With DFT-HSE06, we obtain for dicobalt silicide (space group Fm-3m, #225) (remark: without LO-TO splitting) a highest Γ-point phonon frequency of 466 1/cm. With DFT-r2SCAN, we obtain for SrGeV2O8 (space group C2/m, #12) (remark: without LO-TO splitting) a highest Γ-point phonon frequency of 974 1/cm. With SevenNet-l3i5+D3(BJ) (machine-learned potential), we obtain for LaInCu2O4 (space group P-3m1, #164) a lowest Γ-point phonon frequency excluding acoustic modes (imaginary reported as negative) of 27.68 1/cm. With DFT-PBEsol, we obtain for ordered Sn0.4Si0.4Ge0.2 (space group R3m, #160) (-1.6% uniaxial strain parallel to [0001]) a density of states within about 0.2 eV of the Fermi energy of 0.054 states/eV per atom, an energy relative to the unstrained structure of 2.498 meV/atom and a σ_uniaxial (tensile > 0) of -1.922 GPa.